Calculated properties

LiCSO3F3 (space group P21/c) | DFT-HSE06 | calculated E$_{g}$ (monolayer) 8.49 eV
PaSbSe$_{4}$ (space group C2/m) | DFT-HSE06 | calculated E$_{g}$ (monolayer) 1.74 eV
AmS2Br2 (space group C2/m) | DFT-HSE06 | calculated E$_{g}$ (monolayer) 0.95 eV
C$_{18}$H$_{18}$Cu$_{3}$N$_{18}$Na$_{2}$O$_{6}$ (space group P$\bar{1}$) | DFT-HSE06 | calculated E$_{g}$ (monolayer) 2.33 eV
C22H24La2O16 (space group P-1) | DFT-HSE06 | calculated E$_{g}$ (monolayer) 5.04 eV
B2TeO5 (space group C2/c) | DFT-HSE06 | calculated E$_{g}$ (monolayer) 5.48 eV
YPuBr$_{6}$ (space group C2) | DFT-HSE06 | calculated E$_{g}$ (monolayer) 3.51 eV
BiCu$_{3}$O$_{2}$(SeO$_{3}$)$_{2}$Cl (space group Pmmn) | DFT-HSE06 | calculated E$_{g}$ (monolayer) 3.15 eV
NbOF$_{3}$ (space group Aem2) | DFT-HSE06 | calculated E$_{g}$ (monolayer) 4.37 eV
GeSbTe$_{3}$ (space group R$\bar{3}$) | DFT-HSE06 | calculated E$_{g}$ (monolayer) 1.24 eV
C$_{11}$H$_{9}$CeN$_{2}$O$_{7}$ (space group P$\bar{1}$) | DFT-HSE06 | calculated E$_{g}$ (monolayer) 3.18 eV
NbIrS$_{4}$ (space group Pmn2$_{1}$) | r2SCAN+rVV10 | calculated E$_{g}$ (monolayer) 0.56 eV | calculated monolayer band gap with spin-orbit coupling 0.56 eV
NaGa2PaCl8 (space group P2/m) | DFT-HSE06 | calculated E$_{g}$ (monolayer) 2.02 eV
TeS2 (space group P-3m1) | DFT-HSE06 | calculated E$_{g}$ (monolayer) 1.06 eV
Tl$_{4}$LaF$_{7}$ (space group C2/m) | DFT-HSE06 | calculated E$_{g}$ (monolayer) 4.68 eV
TlWOCl4 (space group C2/m) | DFT-HSE06 | calculated E$_{g}$ (monolayer) 0.98 eV
Hg$_{3}$(BO$_{3}$)$_{2}$ (space group R$\bar{3}$c) | DFT-HSE06 | calculated E$_{g}$ (monolayer) 5.30 eV
CdC$_{10}$N$_{2}$H$_{8}$Br$_{2}$ (space group Cmmm) | r2SCAN+rVV10 | calculated E$_{g}$ (monolayer) 1.59 eV | calculated monolayer direct band gap 1.96 eV
NaH2SI (space group Pmma) | r2SCAN+rVV10 | calculated E$_{g}$ (monolayer) 3.94 eV | calculated monolayer band gap with spin-orbit coupling 3.76 eV
RhI$_{3}$ (space group C2/m) | r2SCAN+rVV10 | calculated E$_{g}$ (monolayer) 1.53 eV | calculated monolayer direct band gap 1.54 eV | calculated monolayer band gap with spin-orbit coupling 1.25 eV
Ce(SO$_{4}$)$_{2}$·4H$_{2}$O (space group Fddd) | r2SCAN+rVV10 | calculated E$_{g}$ (monolayer) 1.34 eV | calculated monolayer direct band gap 1.37 eV
Mn$_{2}$CrS$_{6}$ (space group C2/m) | r2SCAN+rVV10 | calculated E$_{g}$ (monolayer) 0.00 eV
CrTi2S6 (space group C2/m) | r2SCAN+rVV10 | calculated E$_{g}$ (monolayer) 0.00 eV
NiSn$_{2}$F$_{6}$ (space group P$\bar{3}$) | r2SCAN+U+rVV10 | calculated E$_{g}$ (monolayer) 3.95 eV | calculated monolayer direct band gap 3.97 eV | calculated monolayer band gap with spin-orbit coupling 3.94 eV
AgBi$_{2}$F$_{12}$ (space group P$\bar{1}$) | DFT-HSE06 | calculated E$_{g}$ (monolayer) 2.94 eV
FrFeP (space group C2/m) | r2SCAN+rVV10 | calculated E$_{g}$ (monolayer) 0.00 eV
Hf$_{3}$NbSe$_{8}$ (space group R$\bar{3}$m) | r2SCAN+rVV10 | calculated E$_{g}$ (monolayer) 0.00 eV | calculated energy gap in the semiconducting spin channel of a single layer 0.59 eV
Tl$_{2}$CoBr$_{2}$F$_{2}$ (space group C2/m) | DFT-HSE06 | calculated E$_{g}$ (monolayer) 3.86 eV
Ca(AsF$_{6}$)$_{2}$ (space group P$\bar{4}$m2) | DFT-HSE06 | calculated E$_{g}$ (monolayer) 8.30 eV
Al$_{2}$Si$_{2}$O$_{5}$(OH)$_{4}$ (space group Cc) | r2SCAN+rVV10 | calculated E$_{g}$ (monolayer) 5.80 eV | calculated monolayer direct band gap 5.98 eV
SiP2 (space group Pbam) | DFT-HSE06 | calculated E$_{g}$ (monolayer) 2.24 eV
Ta$_{3}$TeI$_{3}$Br$_{4}$ (space group P3m1) | DFT-HSE06 | calculated E$_{g}$ (monolayer) 1.56 eV